DFT results

compound & space group & system & functional & remark & result \\
\hline
wurtzite GaN & P63mc & Sc on Ga's site next to a vacancy of Ga, charge 0, spin 3/2, about Cs symmetry, nucleus: N with 3 Ga at 1.94 to 1.95 Å, 3.61 Å from the atom with the most spin & PBEsol on HSE06 geometries & - & isotropic ¹⁴N hyperfine coupling a 8.04 MHz; axial ¹⁴N hyperfine coupling b (A∥ = a + 2b) 9.72 MHz; quadrupole coupling eQVzz/h of ¹⁴N 2.47 MHz; net spin on the atom (in its Voronoi cell) 0.655 electrons \\
monoclinic (P21/c) HfO2 with Mg on 6.25% of the cation sites and compensating vacancies on 3.12% of the O sites & - & clamped to the polar phase's (001) plane at -2% biaxial strain, in its own lowest orientation, one quasi-random Hf30Mg2O62 cell & LDA & not checked against measurements & mean static permittivity (at fixed strain) 16.0; static permittivity normal to the film (at fixed strain, with its long axis along the film's normal and its twofold axis in the film's plane) 14.3; mean optical permittivity 4.87; lowest principal static permittivity (at fixed strain) 14.1; middle principal static permittivity (at fixed strain) 16.8; highest principal static permittivity (at fixed strain) 17.1 \\
amorphous InGaZnO4 with 6.9 OH per nm² & - & band of the Si-O stretch of O bonded to Ga and Si (one mode per cell) at the reacting site after the step O-H* + Si2Cl6 → O-Si(SiCl3)Cl2* + HCl (SiCl3 = trichlorosilyl), 1.2 nm² cell & rev-vdW-DF2 & not checked against measurements; one small patch, and a learned potential made the glass; the product may have lower forms & infrared intensity (per cell, field normal to the surface) 34 km/mol \\
isolated Mg atom on a single MoSe$_{2}$ layer & - & not reacted with the substrate & HSE06+D3(BJ)//r²SCAN+rVV10 & the same calculation in r2SCAN+rVV10 missed its lab check & binding energy against the free atom (positive if bound) 0.50 eV \\
surface-hydroxylated m-HfO$_{2}$($\bar{1}$11) (2.3 OH_t and 2.3 OH_br per nm²) & - & Cl atom (bonded to Al, and to Hf of the surface; accepting an H bond from O) of intact adsorbed AlMeCl2, coverage = 0.76/nm2 & r²SCAN on r²SCAN+rVV10 geometries & a bond of the surface opens & Bader charge of Cl (ground state) -0.77 e; Bader charge of Cl (with the core hole, counting its charge) -0.02 e; adsorbate's gain of Bader electrons with the core hole (which overstates the charge transfer) 0.20 \\
silver (Ag) & Fm$\bar{3}$m & Mo solute substituting for Ag at the edge dislocation with Burgers vector 1/2⟨110⟩, b = 1/2⟨110⟩, line direction ⟨112⟩, slip plane (111), defect spacing of 9.9 Å along the line & PBEsol & - & distance from Mo to its nearest atom (at the core) 2.78 Å; Löwdin charge of Mo (at the core) -0.32 e; distance of its best site from the core's centre 6.3 Å; excess Voronoi volume of its best site in the clean core -1.3 % \\
H adatom on Ru(10$\bar{1}$5) already carrying 5.9 Si atoms/nm² & - & 1.35 nm² surface supercell & r²SCAN+rVV10//rev-vdW-DF2 & the same calculation in rev-vdW-DF2 missed its lab check on clean surfaces & formation energy (against H2(g)) -0.72 eV; change in adsorption energy from the clean surface (positive if weaker) 0.04 eV \\
initially clean Al(111) surface with F at a coverage of 29.0 × 10¹⁴ cm⁻² & - & recoil ejection of F from the surface, outward normal impulse on an outermost fluorine atom bound to the surface via 2 aluminum neighbors, recoil energy 10.41 eV, one trajectory in a 0.83 nm² simulation cell at 0 K & r²SCAN molecular dynamics & the fragment may still share charge with the slab where its flight was stopped & kinetic energy of the F along the normal (at 5.35 fs) 9.08 eV; kinetic energy of the F along the normal (at 11.3 fs) 6.84 eV; kinetic energy of the F along the normal (at 16.98 fs) 5.23 eV; kinetic energy of the F along the normal (at 24.87 fs) 3.82 eV; kinetic energy of the F along the normal (at 34.03 fs) 2.87 eV; kinetic energy of the F along the normal (at 42.61 fs) 2.36 eV \\
amorphous In-Ga-Zn-O (In:Ga:Zn = 4:1:1) & - & O atom (bonded to 2 In, 1 Ga and 1 Zn; 2.91 Å from the defect) at an O vacancy holding one H (charge +1; as H on metal; the missing O was bonded to 2 In and 1 Ga; nearest metals Ga at 1.7 Å, In at 2.4 Å, In at 2.6 Å, In at 3.3 Å and In at 3.6 Å) & LAK on r²SCAN geometries & such values missed their lab check; a learned potential made the glass & quadrupole coupling C_Q of ¹⁷O -3.18 MHz \\
indium zinc oxide (amorphous, 1 In per 3 Zn) & - & O atom (bonded to 1 In and 3 Zn; 2.84 Å from the defect) at an O vacancy (charge +2; the missing O was bonded to 2 In and 2 Zn; nearest metals In at 2.4 Å, In at 2.5 Å, Zn at 2.5 Å, Zn at 2.9 Å and Zn at 2.9 Å) & r2SCAN & not checked against measurements; a learned potential made the glass; without the cell's charged background, about 0.2 eV higher per unit of positive charge; with the core hole its sign may differ & initial-state O 1s binding-energy shift (relative to its element's mean in the defect-free film) -0.08 eV; initial-state O 1s binding-energy shift (relative to the same atom without the defect) 0.14 eV \\
SiO$_{2}$ on the Si$_{3}$N$_{4}$ substrate & - & N atom (bonded to 3 Si at 1.71 to 1.78 Å; 3.2 Å from the defect's centre; 0.8 Å into the amorphous SiO2 from the interface) at an N vacancy with added Cl (charge 0; 1.9 Å into the amorphous SiO2 from the interface) in a stack & PBEsol ΔSCF on HSE06 geometries & atoms' shifts narrowly missed their lab check; one small model of the interface; atoms move off their sites; includes this model's interface dipole & core-level N 1s binding-energy shift (relative to the mean line inside the amorphous Si3N4 without the defect) 1.51 eV; initial-state part of the N 1s shift (relative to the mean line inside the amorphous Si3N4 without the defect) 1.28 eV; final-state (screening) part of the N 1s shift (relative to the mean line inside the amorphous Si3N4 without the defect) 0.23 eV \\
isolated Ga adatom on the clean (001) surface of tetragonal β-Mo$_{2}$N-type W$_{2}$N & - & - & r²SCAN+rVV10 & this method missed its lab check on metal adatoms; the slab's magnetism may be an artefact; the surface is metastable, as it has a lower form & adsorption energy from the free atom (negative if bound) -4.134 eV \\
β-Si$_{3}$N$_{4}$(0001) surface with 6.0 NH$_{2}$ groups and 6.0 NH groups per nm² & - & etch step (*N)2(*NH)Sn(NH2) + HF(g) + H2O(g) → (*N)2(*NH)SnF + H2O(g) + NH3(g) (HF replacing NH2, with H2O as the proton's relay; Sn in place of the reacting Si atom), 1.50 nm² supercell & transition-state theory on rev-vdW-DF2//r²SCAN+rVV10 & r2SCAN+rVV10 missed its lab check on barriers; a proton is already shared or passed in the adsorbed state; the products lie above the transition state & log10 of the rate constant of crossing the barrier in s⁻¹ (from the adsorbed state, 25 °C) 7.0; log10 of the rate constant of crossing the barrier in s⁻¹ (from the adsorbed state, 250 °C) 9.3; log10 of the rate constant of crossing the barrier in s⁻¹ (from the adsorbed state, 600 °C) 10.6 \\
reaction HfCpN* + H* → HfN* + CpH* on Hf/N-terminated HfN(100) & - & - & harmonic transition-state theory on r²SCAN+rVV10//rev-vdW-DF2 & the same calculation in rev-vdW-DF2 missed its lab check on barriers; the saddle is only one stage's, and another may be higher; DFT didn't follow the whole path & log10 of the forward rate constant in s⁻¹ (200 °C, per site at unit coverages) -11.8; log10 of the forward rate constant in s⁻¹ (300 °C, per site at unit coverages) -7.6; log10 of the forward rate constant in s⁻¹ (400 °C, per site at unit coverages) -4.6; log10 of the backward rate constant in s⁻¹ (300 °C, per site at unit coverages) 4.6 \\
MoO$_{2}$Cl$_{2}$* → MoOCl$_{2}$* + O* on Mo(321) precovered with 12.6 NH/nm² & - & 1.11 nm² surface supercell & r²SCAN+rVV10//rev-vdW-DF2 & the same calculation in rev-vdW-DF2 missed its lab check on clean surfaces' barriers; a bond is so stretched that an adsorbate may be little more than its pieces; it may split as it lands; the barrier may be far too high, as the path may not begin at the reactant's lowest pose; the layer rearranges into a higher form than its reference, and a lower one may exist; the barrier may be far too high, as the top wasn't joined to the reactant; no saddle, as the path falls straight to the products & energy of the proposed path's top above the adsorbed reactant 0.65 eV \\
wurtzite AlN & P63mc & Mg on Al's site next to Y on Al's site, in its lowest form at each charge & HSE06 & not checked against measurements & change in formation energy at a hydrostatic volume change of -1.5% (charge 0) 327 meV; change in formation energy at a hydrostatic volume change of +1.5% (charge 0) -321 meV; change in formation energy at -2% biaxial strain in the (001) plane (charge 0) 842 meV; change in formation energy at +2% biaxial strain in the (001) plane (charge 0) -898 meV; change in formation energy at -1% strain under uniaxial stress along [100] in the most favourable orientation (charge 0) 143 meV; change in formation energy at +1% strain under uniaxial stress along [100] in the most favourable orientation (charge 0) -165 meV \\
wurtzite Al$_{0.67}$Sc$_{0.33}$N(0001) film sandwiched between Ti-terminated TiN(111) electrodes under short-circuit conditions & - & 8 cation planes thick, ordered alloy with zigzag chains of the rarer cation, rock-salt TiN strained to fit the film, abrupt single-domain model, polarized from bottom to top, with one N moved from the film's outermost layer into the electrode at the top interface, one per 55 Å², neutral cell, planes counted from the interface that the polarization points away from & r²SCAN+rVV10 & not checked against measurements; the electrode is strained by up to 5.6% & defect-induced band shift relative to the Fermi level in cation plane 7 -0.43 eV; defect-induced band shift relative to the Fermi level in cation plane 8 -0.39 eV \\
Pt_ad on free-standing ML GaSe & - & - & r²SCAN+rVV10 + SOC & the same atoms are lower as another defect; such values missed their lab check & transition level above valence band (-1/-2) 2.67 eV; transition level below conduction band (-1/-2) -0.10 eV; transition level relative to the vacuum level (-1/-2) -3.39 eV \\
clean Ge(001)-(2×1) apart from the reaction site & - & reaction AsH* → As* + H* (decomposition of an adsorbed fragment; the group's H moves to a surface Ge atom that is three or more bonds from its site) bridging neighbouring atoms of two dimers in one row (Ge and Ge), surface cell area 2.56 nm² & r²SCAN+rVV10 & this method missed its lab check on barriers; a spin crossing wasn't calculated; its electronic state is in doubt; other bonds change too; the surface rearranged as it relaxed & activation barrier 1.13 eV; reverse barrier 1.50 eV \\
one Ne atom on free-standing monolayer 1H-WSe2 with one Se vacancy in the upper face & - & - & r²SCAN+rVV10 & r2SCAN+rVV10 missed its lab check on the few such cases measured; new bonds form within the sheet & energy relative to the free gas (in its well within the opening) 2.71 eV \\
hafnium silicate (HfSiO$_{4}$) & I4$_{1}$/amd & boron on the silicon site neighboring phosphorus on the silicon site, charge -1, spin 1/2, about C1 symmetry, nucleus: Hf with 8 O at 2.11 to 2.27 Å, 3.48 Å from the atom with the most spin & PBEsol on HSE06 geometries & this charge is never the stable one; the isotropic part lacks core polarization & isotropic ¹⁷⁷Hf hyperfine coupling a -6.03 MHz; axial ¹⁷⁷Hf hyperfine coupling b (A∥ = a + 2b) 0.45 MHz \\
near-interface N vacancy in Si$_{3}$N$_{4}$/GaN(1$\bar{1}$00) & - & at a depth of 3.5 Å in amorphous Si$_{3}$N$_{4}$ from interface 2, 3-fold coordinated by Si & r2SCAN & one site in one model; a metastable level in HSE06; the defect moves or rebonds away from this site; the same calculation in HSE06 missed its lab check & transition level above valence band of GaN (0/-1) 2.31 eV \\
a Ga vacancy near the interface of amorphous Al2O3 on amorphous InGaZnO4 & - & 2.2 Å into the amorphous InGaZnO4 from interface 1 & r2SCAN & one site in one model; a metastable level in HSE06; the glass itself may hold the carrier; an unsure charge correction; the same calculation in HSE06 missed its lab check & transition level above valence band of amorphous InGaZnO4 (-1/-2) 1.13 eV; transition level above valence band of amorphous InGaZnO4 (-2/-3) 0.83 eV \\
aqueous conversion of [AsO(C2O4)(OH)]²⁻ (distorted seesaw, singlet, ligand bound by 2 carboxyl O) to [AsO(C2O4)(OH)]²⁻ (trigonal pyramidal, singlet, ligand bound by 1 carboxyl O) & - & ligand, in any protonation state: oxalate & PBE0-D3(BJ)/SMD//B3LYP-D4 with no outer waters & not checked against measurements & standard Gibbs energy change at 25 °C 2.9 kJ/mol \\